DFT results

| Compound | System | Method | Remark | In-As Wiberg bond order (bond to the leaving group) | Intrinsic atomic orbital charge on the central In [e] | Intrinsic atomic orbital charge on the leaving As [e] |
|---|---|---|---|---|---|---|
| first transition state in the aqueous oxidation of the In-As bond of In(OH)2(H2O)-AsH2 (a cluster model of InAs) by H2O2 | no further explicit waters, etchant at 1 mol/L, multistep oxidation; at this point: As-O forms, O-O breaks and H transfer | ωB97M-V/SMD//B3LYP-D4 | probably too high, as this functional overestimates saddles with a long O-O bond | 0.85 | 1.36 | 0.06 |